Calculated properties

| Formula | Case | Functional | Remark | net GPC (Al, 300 °C) [atoms/nm²] | net GPC (Ni, 300 °C) [atoms/nm²] |
|---|---|---|---|---|---|
| thermal ALD of NiAl on Al-terminated NiAl(100) from Ni(tmeda)Cl2, then Al(N(CH3)2)3, then H2 | doses: 10 Pa for 2 s then 100 Pa for 10 s then 100 Pa for 10 s, with 5 s purges, tmeda: tetramethylethylenediamine | a mean-field microkinetic model on optB88-vdW//rev-vdW-DF2 (worse than guessing on published processes) | this model missed its lab check; growth from the precursor alone may be false; the precursor already loosens a ligand as it lands; the model has no sink for the precursor's carbon, so any that stays limits growth; saturation is unsure, as dense layers rebuild the surface; self-limited growth, with solid C favoured | 6.8 | 6.4 |